Formula & Symmetry & Theory & Remark & Result & lab value \\
\hline
Au2GaSe3 & Cc & GGA-PBEsol & doubtful & density ρ 7.963 g/cc & - \\
orpiment (As2S3) & - & revM11 & - & theoretical minimum direct band gap 8.079 eV & As2S3 (phase not stated): smallest direct gap = 2.9 eV (single crystal, optical absorption and reflectivity) \\
Pt3Ir2CuAl6 & Cmmm & r²SCAN & - & formation energy per atom -0.90 eV per atom & - \\
ordered W0.5Mo0.5Te2 & Cmm2 & rMS-RPBEl & doubtful & harmonic mean of the directional hole effective masses 0.712 m_e & - \\
CaInAsS & R3m & HSE & - & formation energy per atom -1.10 eV per atom & - \\
ErTl3 & Pm-3m & GGA-PBEsol & not the ground state & cell parameter a 4.697 angstrom; density ρ 12.51 g/cc; mean nearest-neighbor separation 3.321 angstrom & a = 4.659 Å (ordered Cu3Au type) \\
Co2Ag3Ir3 & Amm2 & MACE-MPA-0 (machine-learned potential) & - & B0 164 GPa & - \\
MgSnCl6 & P312 & WC & - & theoretical minimum direct band gap 1.791 eV & - \\